Computed values

Calculations on Ga2In2P2SbAs [#8] with WC yield a ΔE_mix vs. Cm InGaPSb and Cm InGaPAs of 32.00 meV atom⁻¹.